Calculated properties

compound & symmetry & functional & average distance from the Sn site to its 6 nearest neighbors [Å] \\
\hline
HfZrSn2O8 & P2 & r2SCAN meta-GGA & 2.081 \\
Ge2 S5 Si1 Sn1 & #8 & DFT (PBE) & 2.866 \\
Sn4S3Se & C2/m & r2SCAN meta-GGA & 2.932 \\
Pt1 Sn1 Te4 & #10 & rev-vdW-DF2 & 3.009 \\
ordered SnSe0.875Te0.125 & #12 & r2SCAN meta-GGA & 3.033 \\
ordered SnS0.25Te1.75 & #6 & rev-vdW-DF2 & 3.115 \\
Rb2SrSnBr6 & P21/c & DFT (PBE) & 3.006 \\
S1 Se3 Sn8 Te4 & #12 & DFT (PBEsol) & 3.048 \\